Simulation summary

NaAgTe [#129] / DFT-r2SCAN / bulk modulus 32 GPa
In₂AlAs₃ [#156] / PET-OMAD-S+D3(BJ) (machine-learned potential) / bulk modulus 63 GPa
ordered W₀.₅Mo₀.₅O₃, sheet, ε_biax = -1.5% in plane / DFT-PBE / mean distance to the nearest neighbour 1.796 Å / height between the outermost atoms 6.631 Å / shortest distance from Mo to its first shell of neighbours 1.674 Å / longest distance from Mo to its first shell of neighbours 1.674 Å
Ta₅C₆ [#193] / PET-OMAD-S (machine-learned potential) / shear modulus (Hill average) 149.1 GPa / Young's modulus (Hill average) 373.4 GPa / elastic constant C11 455.4 GPa / elastic constant C12 121.7 GPa / elastic constant C13 173.3 GPa / elastic constant C33 413.2 GPa
Cs2SnBr3I3 [R3m] / DFT-PBEsol / electron effective mass 0.21 m_e
LiAgSe [#129], -2% isotropic strain within the (001) plane / DFT-PBE / energy relative to the unstrained cell 3.823 meV/atom / mean in-plane stress, positive in tension -1.712 GPa
nitratine (nitrate of soda) / DFT-PBEsol / lattice constant a 5.118 Å / lattice constant c 16.55 Å / density 2.257 g/cm³ / mean distance to the nearest neighbour 1.487 Å / shortest distance from Na to its first shell of neighbours 2.404 Å / longest distance from Na to its first shell of neighbours 2.404 Å [measured: a = 5.07, c = 16.829 Å (soda niter (calcite type), 298 K, X-ray diffraction), density 2.29 g/cm³ (nitratite, specific gravity)]
CdI2-type MgBr2 [P-3m1] / PBE+D3(BJ) / static dielectric constant 6